DFT results

## hexagonal GaN, F_N-Li_Ga associate, charge +1, spin 1/2, about Cs symmetry, nucleus: Ga with 4 N at 1.93 to 1.94 Å, 1.94 Å from the atom with the most spin
r2SCAN on HSE06 geometries results
remark: the isotropic part lacks core polarization; in a test radical the isotropic part was over 25% off the all-electron value
isotropic hf interaction constant a of ⁶⁹Ga: -104 MHz
Ga-69 dipolar hyperfine constant A_dip (A∥ = A_iso + 2A_dip): 1.43 MHz

## monoclinic Ga2O3, C_O defect, charge -1, spin 1/2, on the O site with 3 Ga at a mean 1.87 Å, about Cs symmetry, nucleus: Ga with 4 O at 1.84 to 1.85 Å, 3.36 Å from the atom with the most spin, mean of 2 alike
DD-PBE0 on HSE06 geometries results
remark: the isotropic part lacks core polarization
isotropic hf interaction constant a of ⁶⁹Ga: -6.67 MHz
Ga-69 dipolar hyperfine constant A_dip (A∥ = A_iso + 2A_dip): 0.24 MHz